Compound & Symmetry & Case & Functional & Remark & Result \\
\hline
a-InGaZnO4 at a low density of 5.53 g/cm³ & - & O atom (neighbours Ga at 1.85 Å (which has 3 O), Zn at 1.94 Å (4 O), In at 2.12 Å (6 O); 2.89 Å from the defect) at an O vacancy (charge 0; the missing O was bonded to 1 In, 1 Ga and 1 Zn; nearest metals Ga at 1.6 Å, In at 1.8 Å, Zn at 1.9 Å, Zn at 3.1 Å and Zn at 3.1 Å) & LAK on r2SCAN geometries & such values missed their lab check; a learned potential made the glass; includes a lasting rearrangement of the glass; the sign means little, as η is near 1 & ¹⁷O quadrupole coupling constant (C_Q) 4.09 MHz; EFG tensor asymmetry 0.86 \\
an isolated pair of neutral Mg and Zn atoms & - & lowest electronic state found, relative to the separate atoms & scalar-relativistic MP2 & not checked against measurements & interaction potential at an internuclear distance of 3 Å 0.042 eV \\
wurtzite GaN with La on 16.7% of the cation sites & - & (0001) film at +2% biaxial strain, one quasi-random Ga40La8N48 cell, lowest unconstrained path found for polarization reversal in 48 formula units & DFT-PBEsol & not checked against measurements & switching barrier Eb 60.4 meV per formula unit \\
α-MoO3(010) (initially bare) after replacement of 5.4 O/nm² with 2 F per O & - & A = 1.29 nm² per surface cell & HSE06//r2SCAN+rVV10 & a rebuilt layer, which a real surface needn't reach; the slab may be too thin & energy of the highest occupied electronic state in the slab's upper half, with the vacuum level at zero -10.19 eV; E_CBM − E_vac for the slab's top half -7.04 eV \\
gas-phase dissociation Ru(acac) → Ru + acac & - & acac: acetylacetonato & ωB97M-V//ωB97X-D3(BJ) & not checked against measurements; a ground state's spin is unsure; an atom's spin-orbit lowering may be too small & D_0 3.47 eV \\
hcp Ti(0001) / Al-terminated θ-CuAl2(110) junction & - & bottom-to-top order, commensurate at 3:1 surface unit cells, ≤3% strain, close-packed directions aligned & DFT-r2SCAN & an idealized interface & interplanar distance across the Ti/CuAl2 interface (Ti lower, CuAl2 upper) 2.06 Å; minimum Ti–Al distance across the lower Ti/upper CuAl2 interface 2.68 Å; minimum Ti–Cu distance across the lower Ti/upper CuAl2 interface 2.78 Å \\
bare molybdenum(110) & - & reaction Mo(PhEt)2 → C16H19Mo* + H* (by C-H scission; Mo(PhEt)2 = bis(ethylbenzene)molybdenum) at a full inhibitor layer of pyridine (bound by pyridine → C5H4N* + ½ H2; 4.6 per nm²), 1.54 nm² periodic slab, gas held at 10 Pa & transition-state theory on rev-vdW-DF2//r2SCAN+rVV10 & not checked against measurements; a structure isn't fully relaxed; assumes that the H is carried off; with estimated vibrations & log10(net TOF / s⁻¹) at 150 °C, without competing reactions -14.8; log10(net TOF / s⁻¹) at 250 °C, without competing reactions -12.4; log10(net TOF / s⁻¹) at 350 °C, without competing reactions -10.7 \\
gas-phase reaction e + SnCl3(NSi2H6) → NSi2H6⁺ + SnCl3⁻ + e (ion-pair formation, rearranged cation) & - & - & ωB97M-V//ωB97X-D3(BJ) & not checked against measurements & Eth (thermochemical, 0 K) 4.96 eV \\
H2SO4 + Hf(OH)3(OHf(OH)3) → S(O)2(OH)(OHf(OH)3) + Hf(OH)4 (in aqueous solution) & - & pure water as a continuum only, non-dissociated solutes at 1 mol/L & ωB97M-V/SMD//B3LYP-D4 & checked against only a few measurements & reaction free energy at 25 °C -30.7 kJ/mol; electronic reaction energy ΔE -25.1 kJ/mol \\
SiH(NMe2)3 adsorbed on hydroxylated α-Al2O3(0001), with 15.3 bridging OH per nm² & - & undissociated, 0.73 molecules/nm² & RPBE-D3//r2SCAN+rVV10 & not checked against measurements & adsorption energy (negative if bound) -0.90 eV \\
the aqueous oxidation of the Ge-Si bond of Ge(SiH3)(OH)2-SiH3 (a cluster model of SiGe) by HO2⁻ & - & 6 further explicit waters, etchant at 1 mol/L, multistep oxidation & r2SCAN-D4/SMD//B3LYP-D4 & this method missed its lab check & reactant-complex free energy at 25 °C, referenced to the free reactants 3.4 kJ/mol; first transition-state free energy referenced to the reactants at infinite separation (silicon–oxygen bond formation, 25 °C) 15.5 kJ/mol; free energy ΔG_int at 25 °C of the reaction intermediate prior to bond scission relative to the free reactants 6.3 kJ/mol; Gibbs energy of the second transition state relative to the separated reactants (Ge-O forms, Ge-Si breaks, O-O breaks and H transfer, 25 °C) 5.6 kJ/mol; Gibbs free energy of the product complex relative to the separated reactants at 25 °C -453.7 kJ/mol \\
near-interfacial H_i defect in an a-Al2O3/a-InGaZn4O7 stack & - & 0.8 Å from interface 1 in a-Al2O3, bonded to 1 O for q = +1 and to 1 Ga for q = -1 & DFT-r2SCAN & one site in one model; shallow levels aren't counted & charge state stable throughout the band gap of amorphous InGaZn4O7 1 e \\
gaseous Ta(NEtMe)3 & - & name: tris(ethylmethylamido)tantalum & ωB97M-V//ωB97X-D3(BJ) & - & 2S+1 (ground state) 1 \\
SiO2/Mo(100) interface with a thin melt-quenched SiO2 layer on bcc Mo & - & layer areal density 40 atoms/nm², average of 2 samples, 159 Å² in-plane cell & DFT-r2SCAN & a learned potential made the layer; the bare face reconstructs in this cell & average interfacial Mo-O bond length (added atoms to substrate) 2.13 Å; average interfacial Mo-Si bond length (added atoms to substrate) 2.64 Å \\
Mo(C6H6)2 adsorbed on Co(0001), with a full layer of H in fcc hollows & - & coverage 1.19 per nm², intact & r2SCAN+rVV10 & - & closest nonbonded contact between adsorbate H and surface Co 2.90 Å \\
intermediate of the gas-phase ligand exchange Pt(MeCp)(CH3)3 + AlH3 → PtH(CH3)3 + AlH2(MeCp) & - & singlet, with both the reactant and the product bonds & PW6B95-D3(BJ)//ωB97X-D3(BJ) & not checked against measurements & enthalpy relative to the separated reactants at 298 K -129.5 kJ/mol \\
the gas-phase dissociation SbH2(SMe) → SbH(SMe) + H & - & - & ωB97M-V//ωB97X-D3(BJ) & not checked against measurements & D_0 2.65 eV \\
a 5-layer stack of WSe2 in AbA CaC BcB AbA BaB stacking & - & sites lettered from the bottom, anions in capitals & rev-vdW-DF2 & not checked against measurements & cell parameter a (kept at the isolated-layer value) 3.299 Å; interlayer adhesion energy per interface 22.64 meV Å⁻²; electrostatic potential step Δφ across the slab (vacuum above minus below) 159.9 mV; OOP 2D polarization (positive when pointing up) 1.416 pC/m \\
aqueous half-reaction [SnF(OH)3(H2O)2] + 2 H⁺ + 2 e⁻ ⇌ [SnF(OH)(H2O)2] + 2 H2O & - & - & PBE0-D3(BJ)/SMD//B3LYP-D4 with no outer waters & the same calculation in ωB97M-V/SMD missed its lab check; the method's mean absolute error on like measurements is 0.38 V & standard redox potential (vs. SHE) 0.36 V \\
SiBr2I2(ads) → SiBrI2(ads) + Br(ads) on Si-terminated Mo3Si(110) & - & - & rev-vdW-DF2 & not checked against measurements & ΔE of reaction with adsorbates at infinite separation -0.46 eV \\
near-interfacial V_O defect with one F atom added, a-Al2O3 on a-InGaZnO4 & - & 0.7 Å into the a-InGaZnO4 from interface 2 & DFT-HSE06 & one site in one model & total spin magnetic moment (q = +1) 0.00 Bohr magnetons; shortest bond length of the F atom, to Al, charge state +1 1.724 Å; IAO charge of the F atom, charge state +1 -0.51 e \\
the aqueous cleavage of the In-As bond of In(OH)2(H2O)-AsH2 (a cluster model of InAs) by H2SO4 & - & 3 further explicit waters, etchant at 1 mol/L, its parts already together, a path on which the metal first binds the new group & LC-ωPBE-D3(BJ)/SMD//B3LYP-D4 & this method missed its lab check; includes the metal's uptake of water; the metal may hold too few waters & Gibbs free energy of the product complex relative to the separated reactants at 25 °C -42.7 kJ/mol \\
amorphous In-Ga oxide (In:Ga = 3:1) & - & O atom (bonded to 3 In at 2.07 to 2.18 Å), defect-free, quenched sample 2 & HSE06 on r2SCAN geometries & such values missed their lab check; a learned potential made the glass & ¹⁷O quadrupole coupling constant (C_Q) 2.91 MHz \\
In-Ga-Zn oxide (amorphous, 1:3:2 metal atomic ratio) & - & Zn atom (bonded to 3 O; to 4 O without the defect; 2.65 Å from the defect) at an O vacancy (charge 0; the missing O was bonded to 2 Ga and 1 Zn; nearest metals Ga at 1.5 Å, Ga at 1.8 Å, Zn at 2.7 Å, Ga at 3.4 Å and Zn at 3.5 Å) & LAK on r2SCAN geometries & such values missed their lab check; a learned potential made the glass & ⁶⁷Zn quadrupole coupling C_Q (eQV_zz/h) 53.7 MHz \\
the gas-phase dissociation PO2 → PO + O & - & - & B2GP-PLYP-D3(BJ)//ωB97X-D3(BJ) & not checked against measurements & D_0 5.11 eV \\
diamond cubic silicon & No. 227 & S_{Si}-Cl_{i} pair, charge +1, atom: Cl with 1 Si at 2.05 Å and 1 S at 2.63 Å, part of the defect & PBEsol ΔSCF on r2SCAN geometries & such values missed their lab check, which had only other elements; one k-point can split like atoms by about 0.3 eV & Cl 2p core-level shift with respect to the chlorine interstitial in the +1 charge state -1.12 eV \\
clean (010) facet of NiSi (space group No. 62, Pnma setting, b shortest) & - & etch step CHF3(g) → CHF2 (on 1 Si) + F (on 1 Si) (CHF3 breaking its C-F bond), A = 1.13 nm² per surface cell & rev-vdW-DF2//r2SCAN+rVV10 & not checked against measurements; the surface is metastable, as it has a lower form & pre-reaction adsorption energy, negative for a bound state -0.17 eV; E(product) − E(separated reactants) -2.17 eV \\
Ge(111):H (1 H per top Ge) & - & etch step (*Ge)SiHF2 + HCl(g) → *GeH + SiHClF2(g) (HCl breaking the last Si-Ge back bond), 1.25 nm² slab model & transition-state theory on RPBE//r2SCAN+rVV10 & r2SCAN+rVV10 missed its lab check on barriers & log10 of the reaction rate per free site in s⁻¹ from the gas phase at 1 Torr and 25 °C -23.4; log10 of the reaction rate per free site in s⁻¹ from the gas phase at 1 Torr and 250 °C -12.4; log10 of the reaction rate per free site in s⁻¹ from the gas phase at 1 Torr and 600 °C -6.4 \\
GaN & P63mc & Si on Ga's site at the threading screw (c-type) dislocation, Burgers vector [0001], line along [0001], lowest core structure found, one defect per 10.4 Å of line & HSE06 on r2SCAN geometries & not checked against measurements & thermodynamically stable defect charge state at the core, midgap Fermi level 1 e; most stable charge state in the bulk with the Fermi level at mid-gap 1 e; charge transition level ε(+1/-1) at the dislocation core, relative to the bulk VBM 2.64 eV \\
interstitially incorporated Al in amorphous Al3O3N & - & Fermi level at the middle of the band gap & PBEsol on r2SCAN geometries & not checked against measurements; a learned potential made the glass & energetically favored charge state 3 e \\
Si in place of one Rh atom 3.3 Å below the Si-terminated MnP-type RhSi(011) surface & - & axes b < a < c & rev-vdW-DF2 & this method missed its lab check on pure metals; a whole plane shifted sideways, so it may depend on the slab's size & substitution energy of Si for Rh relative to bulk Si and bulk Rh 2.37 eV \\
tetragonal Hf0.5Zr0.5O2 (P42/nmc) & - & lattice-matched to the polar phase's (101) plane under +2% biaxial strain, own minimum-energy orientation, cation disorder from a single Hf16Zr16O64 SQS & DFT-PBEsol & not checked against measurements; the tetragonal cell is distorted, and is tetragonal only on average & pseudocubic short-axis length 5.053 Å; intermediate pseudocubic lattice parameter 5.135 Å; longest pseudocubic axis 5.184 Å \\